Simulation summary

compound, symmetry, case, method, remark, result
tetragonal UMn2Ge2, I4/mmm, "+3.6% biaxial strain in the (001) plane, other dimensions held", MACE-MPA-0 (machine-learned potential), -, energy relative to the unstrained structure 32.94 meV atom⁻¹; average of the two in-plane principal stresses (tension taken as positive) 7.961 GPa
monoclinic Zr2NiS4, Cm, -3% uniaxial strain along [010], r2SCAN meta-GGA, -, energy relative to the unstrained structure 8.937 meV atom⁻¹; axial stress under uniaxial loading (tensile positive) -4.860 GPa
alpha-PbO2, Pbcn, "-2.4% uniaxial strain along [100], other dimensions held", DFT-LDA, doubtful: it relaxed to a cell whose proportions differ from the given one's by over 8%, energy relative to the unstrained structure 6.899 meV atom⁻¹; axial stress under uniaxial loading (tensile positive) -7.184 GPa
monoclinic ordered Cd0.2Zn0.8Se0.6Te0.4, Cm, +0.8% biaxial strain in the (001) plane, DFT (PBEsol), -, energy relative to the unstrained structure 0.795 meV atom⁻¹; average of the two in-plane principal stresses (tension taken as positive) 0.621 GPa
orthorhombic Cd2Pb3Sn3S8, Pmm2, +0.5% uniaxial strain along [100], r2SCAN meta-GGA, -, energy relative to the unstrained structure 0.106 meV atom⁻¹; axial stress under uniaxial loading (tensile positive) 0.317 GPa
gamma′-Ni3Al, Pm-3m, +2% biaxial strain in the (001) plane, PET-OMat-S (machine-learned potential), -, energy relative to the unstrained structure 4.930 meV atom⁻¹; average of the two in-plane principal stresses (tension taken as positive) 3.336 GPa
CuAgB2Se4, I-4, "+1.5% biaxial strain in the (001) plane, other dimensions held", DFT (PBEsol), -, energy relative to the unstrained structure 4.552 meV atom⁻¹; average of the two in-plane principal stresses (tension taken as positive) 2.944 GPa
rhombohedral MgPb4S5, R-3m, -0.5% uniaxial strain along [11-20], r2SCAN meta-GGA, -, energy relative to the unstrained structure 0.136 meV atom⁻¹; axial stress under uniaxial loading (tensile positive) -0.318 GPa
C5H5ClIN, P21/m, -0.75% uniaxial strain along [001], rVV10, -, energy relative to the unstrained structure 0.043 meV atom⁻¹; axial stress under uniaxial loading (tensile positive) -0.161 GPa
MnCu2Zn, P4/mmm, "-1.5% biaxial strain in the (001) plane, other dimensions held", MACE-MPA-0 (machine-learned potential), doubtful: it relaxed to a cell whose proportions differ from the given one's by over 8%, energy relative to the unstrained structure 4.097 meV atom⁻¹; average of the two in-plane principal stresses (tension taken as positive) -3.461 GPa
tetragonal Lu3PdNi2, P4/mmm, +1% biaxial strain in the (100) plane, MACE-MPA-0 (machine-learned potential), -, energy relative to the unstrained structure 1.938 meV atom⁻¹; average of the two in-plane principal stresses (tension taken as positive) 1.637 GPa
moganite (SiO2), C2/c, +1.5% shear strain between [010] and [001], non-SCC DFTB (tight binding), -, energy relative to the unstrained structure 0.002 meV atom⁻¹; shear stress τ 0.011 GPa
MgLa2CrO6, R-3, -1.6% biaxial strain in the (0001) plane, MACE-MPA-0 (machine-learned potential), -, energy relative to the unstrained structure 6.336 meV atom⁻¹; average of the two in-plane principal stresses (tension taken as positive) -5.275 GPa
tetragonal NaLiRaSnSe4, I-4, -0.8% biaxial strain in the (001) plane, PET-MAD-S 1.6 (machine-learned potential), -, energy relative to the unstrained structure 0.692 meV atom⁻¹; average of the two in-plane principal stresses (tension taken as positive) -0.462 GPa
monoclinic MgPb3S4, C2/m, -1% biaxial strain in the (001) plane, PET-OMat-S (machine-learned potential), -, energy relative to the unstrained structure 1.491 meV atom⁻¹; average of the two in-plane principal stresses (tension taken as positive) -0.969 GPa
trigonal SrLaPt2P2, P-3m1, +2% biaxial strain in the (0001) plane, r2SCAN meta-GGA, doubtful, energy relative to the unstrained structure 14.17 meV atom⁻¹
orthorhombic CaCuO2, Cmmm, -1.5% biaxial strain in the (010) plane, MACE-MPA-0 (machine-learned potential), -, energy relative to the unstrained structure 5.023 meV atom⁻¹; average of the two in-plane principal stresses (tension taken as positive) -4.543 GPa
β-Mn-type Mo3Al2C, -, +3% biaxial strain in the (110) plane, PET-MAD-S 1.6 (machine-learned potential), -, energy relative to the unstrained structure 30.07 meV atom⁻¹; average of the two in-plane principal stresses (tension taken as positive) 11.38 GPa
cubic FeSi, Pm-3m, +1.5% biaxial strain in the (111) plane, r2SCAN meta-GGA, -, energy relative to the unstrained structure 5.513 meV atom⁻¹; average of the two in-plane principal stresses (tension taken as positive) 5.829 GPa
orthorhombic IrPtRh4Ni2Al8, Imm2, "-4.5% uniaxial strain along [001], other dimensions held", MACE-MPA-0 (machine-learned potential), -, energy relative to the unstrained structure 30.60 meV atom⁻¹; axial stress under uniaxial loading (tensile positive) -17.29 GPa
monoclinic CuHg2AlSe4, Cm, +1% uniaxial strain along [001], WC, -, energy relative to the unstrained structure 0.288 meV atom⁻¹; axial stress under uniaxial loading (tensile positive) 0.403 GPa
ZrPtSi, Pnma, +1% uniaxial strain along [001], r2SCAN meta-GGA, -, energy relative to the unstrained structure 1.493 meV atom⁻¹; axial stress under uniaxial loading (tensile positive) 2.857 GPa
orthorhombic Ba3ZrTi2O9, Amm2, -1% biaxial strain in the (001) plane, PET-OMat-S+D3(BJ) (machine-learned potential), -, energy relative to the unstrained structure 2.853 meV atom⁻¹; average of the two in-plane principal stresses (tension taken as positive) -3.424 GPa
orthorhombic VNi5, Cmmm, -1.5% uniaxial strain along [001], MEAM (force field), doubtful: it relaxed to a cell whose proportions differ from the given one's by over 8%, energy relative to the unstrained structure 3.014 meV atom⁻¹; axial stress under uniaxial loading (tensile positive) -5.699 GPa
In3GaAs2Sb2, Pmm2, "+1% uniaxial strain along [010], other dimensions held", PET-OMat-S (machine-learned potential), -, energy relative to the unstrained structure 0.749 meV atom⁻¹; axial stress under uniaxial loading (tensile positive) 0.761 GPa
tetragonal Ta2Co2Al, P4/mbm, +3% biaxial strain in the (001) plane, MS-B86bl, doubtful, energy relative to the unstrained structure 19.02 meV atom⁻¹
pyrite-type PtO2, -, "+2.4% biaxial strain in the (111) plane, other dimensions held", MACE-MPA-0 (machine-learned potential), -, energy relative to the unstrained structure 16.82 meV atom⁻¹; average of the two in-plane principal stresses (tension taken as positive) 10.35 GPa
MnFe6Al5, Cmmm, -3% biaxial strain in the (001) plane, MACE-MPA-0 (machine-learned potential), -, energy relative to the unstrained structure 9.367 meV atom⁻¹; average of the two in-plane principal stresses (tension taken as positive) -3.546 GPa
rhombohedral TiNBr, R-3m, "+1.5% biaxial strain in the (0001) plane, other dimensions held", rev-vdW-DF2, -, energy relative to the unstrained structure 4.817 meV atom⁻¹; average of the two in-plane principal stresses (tension taken as positive) 3.169 GPa
cubic Co8Fe4AlSi3, Pm-3m, "+3% biaxial strain in the (001) plane, other dimensions held", PET-OMat-S (machine-learned potential), -, energy relative to the unstrained structure 25.47 meV atom⁻¹; average of the two in-plane principal stresses (tension taken as positive) 11.79 GPa
beta-W, -, "-1.5% uniaxial strain along [110], other dimensions held", GFN1-xTB (tight binding), -, energy relative to the unstrained structure 4.904 meV atom⁻¹; axial stress under uniaxial loading (tensile positive) -6.216 GPa
monoclinic Hf4Pt2In5, P2/m, -0.75% biaxial strain in the (001) plane, PET-OMAD-S (machine-learned potential), -, energy relative to the unstrained structure 0.350 meV atom⁻¹; average of the two in-plane principal stresses (tension taken as positive) -0.366 GPa